First-principles data

At the rev-vdW-DF2//r2SCAN+rVV10 level, the ligand transfer F* + SiCl3(CH3) → Cl* + SiFCl2(CH3), which hands Cl to a top Hf atom (originally bonded to 6 F) on (100)-oriented HfF4 surface (in-plane supercell area: 1.52 nm2) (remark: not checked against measurements) shows a most strongly bound state energy found, relative to the isolated reactants of -0.91 eV and an energy change from the most tightly bound state found to the separated products of 0.70 eV.

At the RPBE//r2SCAN+rVV10 level, the ligand transfer F* + BCl3 → Cl* + BFCl2, which hands Cl to a top Ca atom (originally bonded to 7 F) on (111)-oriented CaF2 surface (in-plane supercell area: 1.52 nm2) (remark: not checked against measurements) shows a most strongly bound state energy found, relative to the isolated reactants of -0.71 eV and an energy change from the most tightly bound state found to the separated products of 0.18 eV.

According to rev-vdW-DF2//r2SCAN+rVV10, the ligand transfer F* + SiCl(CH3)3 → Cl* + SiF(CH3)3, which hands Cl to a top Zr atom (originally bonded to 6 F) on β-ZrF4(100) surface (in-plane supercell area: 1.54 nm2) (remark: not checked against measurements) has a most strongly bound state energy found, relative to the isolated reactants of -1.06 eV and an energy change from the most tightly bound state found to the separated products of 0.98 eV.

At the ωB97M-V//r2SCAN+rVV10 level, the ligand transfer F* + Sn(acac)2 → acac* + SnF(acac), which hands acac to the added Al atom (originally bonded to 5 F) on (01-12) face of α-AlF3 after addition of one AlF3 formula unit (in-plane supercell area: 1.92 nm2) (remark: not checked against measurements) shows a most strongly bound state energy found, relative to the isolated reactants of -3.23 eV.